DFT results

Cu3Pt2Ni [Pmmm] was studied in EAM (force field), where its bulk modulus B0 equals 165 GPa. Within DFT-r2SCAN, CrMg2N3 [C2/c] is found to have a bulk modulus B0 of 159 GPa.